First-principles data

Compound	Case	Method	Remark	Result
gaseous SbOF	name: fluorooxoantimony	PBE0-D3(BJ)//ωB97X-D3(BJ)	not checked against measurements	VIE 10.61 eV; ionization energy (adiabatic) 10.22 eV; VEA 1.54 eV; adiabatic electron affinity EA_ad 1.71 eV; vertical detachment energy (VDE) of the anion 1.82 eV
V_Si near the interface of a pseudomorphic Si0.5Ge0.5 epilayer on Si(001)	0.7 Å into the Si from interface 1, at a site bonded to 1 Ge + 3 Si, Fermi level at the VBM of Si0.5Ge0.5, against Si	HSE06 hybrid DFT	one site in one model; the defect moves or rebonds away from this site; not checked against measurements	E_form(q = -1) 3.55 eV; E_form(q = -2) 4.07 eV
gaseous Al(vinyl)Cl2	name: dichloro(vinyl)aluminium	ωB97M-V without VV10//ωB97X-D3(BJ)	not checked against measurements	rotationally averaged electronic polarisability in the static limit 11.3 Å³
gaseous N2	name: nitrogen	ωB97X-D3(BJ)	-	nitrogen–nitrogen distance 1.091 Å